DFT results

an O vacancy near the interface of Al2O3 on Al0.25Ga0.75N(0001) (3.1 Å into the amorphous Al2O3 from interface 1, the Ga face, (0001), of Al0.25Ga0.75N against Al2O3, at a site bonded to 3 Al) was studied in HSE06 (remark: one site in one model; a metastable level; not converged with the cell's size; a lower structure may be missing; this method missed its lab check), where its E(+2/+1) − E_V, with E_V of Al₀.₂₅Ga₀.₇₅N equals 3.39 eV, its trap depth below the Al₀.₂₅Ga₀.₇₅N conduction band edge, +2/+1 transition equals 0.33 eV, its E_t − E_v (+2/+1), a-Al₂O₃ equals 3.86 eV and its E_CBM(a-Al₂O₃) − ε(+2/+1) equals 1.58 eV.
Within TASK, Ga on Si's site near the interface of SiO2 on the polar faces of Al0.25Ga0.75N (6.0 Å into the amorphous SiO2 from interface 1, the metal face, (0001), of Al0.25Ga0.75N against SiO2, at a site bonded to 4 O) (remark: one site in one model; one charge is only metastable; involves a charge at which the stack's own anions bond to each other; the same calculation in HSE06 missed its lab check) is found to have an E(+1/0) − E_V, with E_V of Al₀.₂₅Ga₀.₇₅N of -0.85 eV.
Within HISS, a •N≡Ga3 dangling bond with an added Cl, near the interface of Si₃N₄ on polar-face Al₀.₂₅Ga₀.₇₅N (1.0 Å into the Al0.25Ga0.75N from interface 2, the N face, (000-1), of Al0.25Ga0.75N against Si3N4) (remark: one site in one model; a lower structure may be missing; the passivant also bonds to other atoms; the same calculation in HSE06 missed its lab check) is found to have an E(+2/+1) − E_V, with E_V of Al₀.₂₅Ga₀.₇₅N of 1.14 eV and an E(+1/0) − E_V, with E_V of Al₀.₂₅Ga₀.₇₅N of 1.70 eV.